Q: What does hybrid DFT (HSE06) give for the S$_{O}$-Mg$_{Ga}$ associate in beta-Ga$_2$O$_3$ (lowest formation energy configuration for each q) (remark: not checked against measurements)?
A: The formation energy relative to the unstrained crystal at -1.5% hydrostatic volume strain, charge +3, Fermi energy at the valence band edge is 298 meV, the formation energy relative to the unstrained crystal at +1.5% hydrostatic volume strain, charge +3, Fermi energy at the valence band edge is -304 meV, the E$_{form}$(ε$_{biax}$ = -2%) − E$_{form}$(ε$_{biax}$ = 0), (001) plane, q = +3, E$_F$ = E$_V$ is 231 meV, the E$_{form}$(ε$_{biax}$ = +2%) − E$_{form}$(ε$_{biax}$ = 0), (001) plane, q = +3, E$_F$ = E$_V$ is 50 meV, the formation energy relative to the unstrained crystal at -1% strain under [100] uniaxial stress, charge +3, Fermi energy at the valence band edge is -26 meV and the formation energy relative to the unstrained crystal at +1% strain under [100] uniaxial stress, charge +3, Fermi energy at the valence band edge is 32 meV.

Task: estimate the PBEsol ΔSCF on r2SCAN+rVV10 geometries result for a surface Cu atom (bonded to H and 8 Cu; level with the adsorbate-free surface's top heavy atom; one of 4 alike) beside adsorbed atomic H on bare Cu(100) slab (θ = 0.99 nm⁻²).
Answer: Cu 2p3/2 binding energy (referenced to the Fermi level, calibrated to one measured line) 932.61 eV and ΔE$_B$(Cu 2p3/2) relative to the substrate line -0.21 eV

Q: What does ωB97M-V//ωB97X-D3(BJ) give for the gas-phase ion-pair formation e⁻ + SnCl3(hfac) → SnCl2(hfac)⁺ + Cl⁻ + e⁻ (hfac: hexafluoroacetylacetonato) (remark: not checked against measurements)?
A: The thermochemical onset at 0 K is 7.34 eV.

Task: estimate the DFT (r2SCAN) result for a Zn atom (bonded to 4 O; 3.93 Å from the defect) (the lower in shift of 2 such) at an O vacancy holding one H (charge +1; as H on metal; the missing O was bonded to 1 Ga and 3 Zn; nearest metals Zn at 1.7 Å, Zn at 2.1 Å, Zn at 2.2 Å, Ga at 3.0 Å and Zn at 3.4 Å) in amorphous Ga-Zn oxide (Ga:Zn = 1:5) (remark: not checked against measurements; a learned potential made the glass; without the cell's charged background, about 0.2 eV higher per unit of positive charge; with the core hole its sign may differ).
Answer: initial-state Zn 1s core-level binding energy shift relative to the Zn average in the defect-free film -0.54 eV and defect-induced initial-state shift in the Zn 1s binding energy of the same atom 0.09 eV

Q: What does RPBE//r2SCAN+rVV10 give for the reaction Fe(CH3CN)* + CH3CN(g) → Fe(CH3CN)2* at a top Fe atom (originally bonded to 5 Cl) on FeCl$_2$(10$\bar{1}$4) (cell area 1.50 nm²) (remark: not checked against measurements; its electronic state is in doubt)?
A: The reaction energy of ligand uptake is -0.18 eV.

Q: What does r2SCAN with HSE06 band edges give for the point defect Cd$_{Zn}$ in zinc-blende ZnS (chemical potentials referenced to the elemental phases) (remark: not checked against measurements)?
A: The midgap formation energy is 0.52 eV and the q minimizing the formation energy E$_f$(q) at E$_F$ = E$_g$/2 above the VBM is 0.00 e.

Q: What does RPBE//rev-vdW-DF2 give for the surface reaction CH$_3$CH$_2$I_ads → CH$_2$CH$_2$I_ads + H_ads on Ru(0001) with 2.0 × 10¹⁴ cm⁻² of preadsorbed CH$_2$CHCHCH$_2$ (A = 1.02 nm²) (remark: the saddle is mainly another motion than the bond's breaking; the clean surface's value is doubtful; further bonds break past the saddle; the top lies below the separated reactants or products)?
A: The ΔE$_{TS}$ relative to the clean surface (gas-phase reference for both) is 0.33 eV.

Q: What does HSE06 on r2SCAN+rVV10 geometries give for a free-standing (010) slab of monoclinic (P21/c) Hf$_{0.5}$Zr$_{0.5}$O$_2$ with 6 cation layers (Hf and Zr alternating plane by plane, 2 surface O swapped for 2 F apiece on each side of a cell of area 27 Å²) (remark: not checked against measurements; the k-mesh can miss a band edge)?
A: The EA (bulk band edge, higher-vacuum-level surface) is 4.54 eV and the χ (bulk CBM, lower-E$_{vac}$ side) is 3.63 eV.